Simulation summary

[rev-vdW-DF2//r²SCAN+rVV10] amorphous InGaZnO4 with 6.9 OH per nm², (1-ethyl-1,4-cyclohexadiene)(ethylbenzene)ruthenium adsorbed, 1.16 nm² cell (remark: not checked against measurements; crowded by its periodic images; one patch of a glass that a learned potential made; the slab has a lower form): E_ads of the molecule (negative = bound) = -1.03 eV
[HSE06-D3(BJ)//r²SCAN+rVV10] wurtzite CoO(0001) with 5.7 bridging OH per nm² (a model of native cobalt oxide), MoO2Cl2 adsorbed on a full inhibitor layer of butanethiol (bound by BuSH + OH* → C4H9S* + H2O; 5.7 per nm²), 1.40 nm² cell (remark: not checked against measurements): E_ads of the molecule (negative = bound) = -0.26 eV